Ba$_{3}$Sr$_{3}$S$_{2}$Te$_{2}$Se$_{2}$ (P2/m, No. 10); DFT-HSE06 (remark: doubtful: it includes the strain energy of another functional's geometry); mixing enthalpy with respect to P2/m Ba$_{3}$STeSe and P2/m Sr$_{3}$STeSe: 35.30 meV per atom
BaSr$_{5}$S$_{2}$Te$_{2}$Se$_{2}$ (Pm, No. 6); DFT-HSE06 (remark: doubtful: it includes the strain energy of another functional's geometry); mixing enthalpy with respect to P2/m Ba$_{3}$STeSe and P2/m Sr$_{3}$STeSe: 9.416 meV per atom